Calculated properties

SnGeAsP (space group P3m1) by r2SCAN+rVV10 -> bare plasma frequency ω<sub>pl</sub> 0.50 eV, RMS Fermi velocity 3.08 ×10⁵ m/s, λ × ρ<sub>0</sub> 705 ×10⁻¹⁶ Ω m², minimum unscreened plasma frequency 0.46 eV, maximum Drude plasma frequency 0.52 eV, resistivity–mean free path product along the best axis 633 ×10⁻¹⁶ Ω m²